Compound	Case	Theory	Remark	Activation energy with respect to the adsorbed reactant [eV]	Energy of the transition state above the separated reactants [eV]	Reverse activation barrier measured from the adsorbed final state [eV]	Overall activation energy, largest rise from any state to a later one, with desorption included [eV]
α-cristobalite SiO2(101) with 4.9 single Si-OH groups per nm²	reaction O-MoOCl3* + H2O → O-MoOCl2(OH)* + HCl (co-reactant's ligand exchange; following O-H* + MoOCl4 → O-MoOCl3* + HCl; the grafted Mo is bonded to one O of the surface), periodic surface cell, 1.63 nm²	HSE06-D3(BJ)//r2SCAN+rVV10	r2SCAN+rVV10 missed its lab check on barriers	0.68	-0.18	0.05	1.16